{"compound": "La5Pb2Sb", "space_group": "Pbam, #55", "method": "r2SCAN+rVV10", "density ρ [g/cc]": 7.35, "decomposition energy ΔEd (compound minus competing phases) [meV/atom]": 43, "atomization energy per atom [eV atom⁻¹]": 4.63, "electronic density of states at the Fermi level N(EF) [per eV per atom]": 0.63}
{"compound": "Sc2AlH2", "space_group": "P-3m1", "method": "r2SCAN", "density ρ [g/cc]": 2.82, "decomposition energy ΔEd (compound minus competing phases) [meV/atom]": 109, "atomization energy per atom [eV atom⁻¹]": 3.80, "electronic density of states at the Fermi level N(EF) [per eV per atom]": 0.31}
{"compound": "La2SnTe", "space_group": "I41/amd", "method": "r2SCAN", "density ρ [g/cc]": 6.16, "decomposition energy ΔEd (compound minus competing phases) [meV/atom]": -4, "atomization energy per atom [eV atom⁻¹]": 4.77, "electronic density of states at the Fermi level N(EF) [per eV per atom]": 0.16}
{"compound": "Cu3PSe3S", "space_group": "Cm", "method": "r2SCAN", "density ρ [g/cc]": 5.21, "decomposition energy ΔEd (compound minus competing phases) [meV/atom]": 11, "atomization energy per atom [eV atom⁻¹]": 3.44}
{"compound": "Mn4Al3B2", "space_group": "Cmmm, #65", "method": "r2SCAN", "density ρ [g/cc]": 5.12, "decomposition energy ΔEd (compound minus competing phases) [meV/atom]": 40, "atomization energy per atom [eV atom⁻¹]": 4.34, "electronic density of states at the Fermi level N(EF) [per eV per atom]": 0.35}
{"compound": "Ag26HgF27", "space_group": "Fm-3m", "method": "r2SCAN", "density ρ [g/cc]": 7.24, "decomposition energy ΔEd (compound minus competing phases) [meV/atom]": 27, "atomization energy per atom [eV atom⁻¹]": 2.96, "electronic density of states at the Fermi level N(EF) [per eV per atom]": 0.04}
{"compound": "ZrTiC2", "space_group": "R-3m, #166", "method": "PBEsol", "density ρ [g/cc]": 5.98, "decomposition energy ΔEd (compound minus competing phases) [meV/atom]": 61, "electronic density of states at the Fermi level N(EF) [per eV per atom]": 0.15}
{"compound": "ScBr3 (scandium(III) bromide)", "space_group": "P63/mmc, #194", "method": "r2SCAN+rVV10", "density ρ [g/cc]": 3.40, "decomposition energy ΔEd (compound minus competing phases) [meV/atom]": 129, "atomization energy per atom [eV atom⁻¹]": 3.99, "experiment": "ScBr3 (R-3): density 3.914 g/cm³, cohesive energy 3.68 eV per atom (heats of formation)"}
{"compound": "La2Rh2Cd", "space_group": "P4/mbm, #127", "method": "r2SCAN", "density ρ [g/cc]": 8.49, "decomposition energy ΔEd (compound minus competing phases) [meV/atom]": 51, "atomization energy per atom [eV atom⁻¹]": 4.63, "electronic density of states at the Fermi level N(EF) [per eV per atom]": 0.66}
{"compound": "AuSn3Se2", "space_group": "P-3m1", "method": "r2SCAN+rVV10", "density ρ [g/cc]": 7.97, "decomposition energy ΔEd (compound minus competing phases) [meV/atom]": 71, "atomization energy per atom [eV atom⁻¹]": 3.56, "electronic density of states at the Fermi level N(EF) [per eV per atom]": 0.28}
{"compound": "LiCuIn2Te4", "space_group": "I-4, #82", "method": "r2SCAN", "density ρ [g/cc]": 5.31, "decomposition energy ΔEd (compound minus competing phases) [meV/atom]": 6, "atomization energy per atom [eV atom⁻¹]": 2.99}
{"compound": "Ce4Sb3", "space_group": "I-43d, #220", "method": "r2SCAN", "density ρ [g/cc]": 6.88, "decomposition energy ΔEd (compound minus competing phases) [meV/atom]": -19, "atomization energy per atom [eV atom⁻¹]": 4.61, "electronic density of states at the Fermi level N(EF) [per eV per atom]": 0.47}
{"compound": "Ba7Cu16AlO16", "space_group": "I-42m, #121", "method": "PBEsol", "density ρ [g/cc]": 6.18, "decomposition energy ΔEd (compound minus competing phases) [meV/atom]": 109, "electronic density of states at the Fermi level N(EF) [per eV per atom]": 0.22}
{"compound": "CoPt15Se16", "space_group": "Fmmm, #69", "method": "r2SCANh", "density ρ [g/cc]": 10.30}
{"compound": "SnNbO4", "space_group": "Cm, #8", "method": "r2SCAN", "density ρ [g/cc]": 5.76, "decomposition energy ΔEd (compound minus competing phases) [meV/atom]": 103, "atomization energy per atom [eV atom⁻¹]": 5.81}
{"compound": "Gd3SbO7", "space_group": "Cmcm, #63", "method": "r2SCAN", "density ρ [g/cc]": 7.77, "decomposition energy ΔEd (compound minus competing phases) [meV/atom]": -62, "atomization energy per atom [eV atom⁻¹]": 6.29}
{"compound": "RuN2", "space_group": "Pnnm", "method": "r2SCAN", "density ρ [g/cc]": 7.96, "decomposition energy ΔEd (compound minus competing phases) [meV/atom]": 270, "atomization energy per atom [eV atom⁻¹]": 5.03, "electronic density of states at the Fermi level N(EF) [per eV per atom]": 0.34}
{"compound": "Ti4N", "space_group": "P2/m, #10", "method": "r2SCAN", "density ρ [g/cc]": 4.69, "decomposition energy ΔEd (compound minus competing phases) [meV/atom]": 28, "atomization energy per atom [eV atom⁻¹]": 5.55, "electronic density of states at the Fermi level N(EF) [per eV per atom]": 0.50}
{"compound": "Cd2ZnS3", "space_group": "Imm2, #44", "method": "r2SCAN", "density ρ [g/cc]": 4.59, "decomposition energy ΔEd (compound minus competing phases) [meV/atom]": 12}
{"compound": "Ti5Al2Sn", "space_group": "Fmmm, #69", "method": "r2SCAN", "density ρ [g/cc]": 4.90, "decomposition energy ΔEd (compound minus competing phases) [meV/atom]": 24, "atomization energy per atom [eV atom⁻¹]": 4.60, "electronic density of states at the Fermi level N(EF) [per eV per atom]": 0.78}
{"compound": "M'-type lutetium orthotantalate", "method": "r2SCAN", "density ρ [g/cc]": 9.77, "decomposition energy ΔEd (compound minus competing phases) [meV/atom]": -64, "atomization energy per atom [eV atom⁻¹]": 7.47, "experiment": "LuTaO4 (phase not stated): density 9.75 g/cm³"}
{"compound": "B1 yttrium monosulphide", "method": "r2SCAN+rVV10", "density ρ [g/cc]": 4.80, "decomposition energy ΔEd (compound minus competing phases) [meV/atom]": -33, "atomization energy per atom [eV atom⁻¹]": 6.01, "electronic density of states at the Fermi level N(EF) [per eV per atom]": 0.44, "experiment": "density 4.95 g/cm³ (cubic, theoretical density)"}
{"compound": "TaTe5", "space_group": "Cmcm, #63", "method": "vdW-DF-cx", "density ρ [g/cc]": 7.61, "decomposition energy ΔEd (compound minus competing phases) [meV/atom]": 52, "electronic density of states at the Fermi level N(EF) [per eV per atom]": 0.49}
{"compound": "Na32Mn7HfO32", "space_group": "P1, #1", "method": "r2SCAN+U", "density ρ [g/cc]": 3.09, "decomposition energy ΔEd (compound minus competing phases) [meV/atom]": 32}
{"compound": "TmWC2", "space_group": "Pnma, #62", "method": "r2SCAN", "density ρ [g/cc]": 12.43, "decomposition energy ΔEd (compound minus competing phases) [meV/atom]": -6, "electronic density of states at the Fermi level N(EF) [per eV per atom]": 0.28}
{"compound": "AgPb16Zr12Ti3O48", "space_group": "P1, #1", "method": "r2SCAN", "density ρ [g/cc]": 7.97, "decomposition energy ΔEd (compound minus competing phases) [meV/atom]": 64, "atomization energy per atom [eV atom⁻¹]": 5.85}
{"compound": "FeNi5Al2", "space_group": "Cmmm", "method": "r2SCAN", "density ρ [g/cc]": 7.47, "decomposition energy ΔEd (compound minus competing phases) [meV/atom]": 19, "atomization energy per atom [eV atom⁻¹]": 4.77, "electronic density of states at the Fermi level N(EF) [per eV per atom]": 0.43}
{"compound": "Nb5Cu", "space_group": "P4/mmm", "method": "r2SCAN", "density ρ [g/cc]": 8.61, "decomposition energy ΔEd (compound minus competing phases) [meV/atom]": 50, "atomization energy per atom [eV atom⁻¹]": 5.96, "electronic density of states at the Fermi level N(EF) [per eV per atom]": 1.01}
{"compound": "Ti2MoC3", "space_group": "Pnma, #62", "method": "r2SCAN", "density ρ [g/cc]": 6.21, "decomposition energy ΔEd (compound minus competing phases) [meV/atom]": 78, "atomization energy per atom [eV atom⁻¹]": 6.99, "electronic density of states at the Fermi level N(EF) [per eV per atom]": 0.28}
{"compound": "CdNb15N16", "space_group": "Fmm2, #42", "method": "r2SCAN", "density ρ [g/cc]": 8.33, "decomposition energy ΔEd (compound minus competing phases) [meV/atom]": 112, "atomization energy per atom [eV atom⁻¹]": 6.61, "electronic density of states at the Fermi level N(EF) [per eV per atom]": 0.23}
{"compound": "ZnRe2O8", "space_group": "P-3m1", "method": "rev-vdW-DF2", "density ρ [g/cc]": 5.25, "decomposition energy ΔEd (compound minus competing phases) [meV/atom]": -81, "experiment": "ZnRe2O8 (phase not stated): density 5.46 g/cm³"}
{"compound": "HoNi2Si3", "space_group": "I4/mmm", "method": "r2SCAN", "density ρ [g/cc]": 6.84, "decomposition energy ΔEd (compound minus competing phases) [meV/atom]": 37, "electronic density of states at the Fermi level N(EF) [per eV per atom]": 0.43}